Compound	System	Functional	Remark	Energy to replace one molybdenum atom with fluorine, referred to gaseous HF less half a molecule of H2 and to solid molybdenum [eV]
single F-for-Mo substitution 5.0 Å under the terminating Si plane of tetragonal MoSi2(112)	F displaced from the lattice site after relaxation	rev-vdW-DF2	this method missed its lab check on pure metals	4.13